First-principles data

monoclinic Na₂O₁₀Te₂U in #12 was studied in r²SCAN+rVV10, where its formation enthalpy equals -1.91 eV atom⁻¹.
Within DFT-r2SCAN, orthorhombic GeO₃Tl₂ in #36 is found to have a bulk modulus K of 19 GPa.
Within DFT-r2SCAN, the (001) tetragonal Ba₇In₃O₂ surface in #139 (remark: on (001), next to Ba and In) is found to have an adsorption energy ΔE_ads of NH₃ dissociated into neighboring fragments, calculated with r2SCAN of -0.74 eV.
A neutral oxygen-site vacancy in orthorhombic Bi₂₄O₄₁V₂ in #16 was studied in DFT-r2SCAN, where its change in total cell magnetization due to one vacancy equals 0.00 μ_B.
Within DFT-r2SCAN, tetragonal Ir₂WZn in #123 is found to have a bulk modulus K of 272 GPa.
Within DFT-PBEsol, orthorhombic CoNi₂Ti in #38 is found to have a bulk modulus K of 219 GPa.
Within DFT-r2SCAN, the (301) tetragonal Ir₄Ru₅ surface in #139 is found to have a WF of 5.22 eV.
Within DFT-r2SCAN, a neutral cobalt-site vacancy in tetragonal CoFe₂ in #139 is found to have a change in total cell magnetization due to one vacancy of -1.59 μ_B.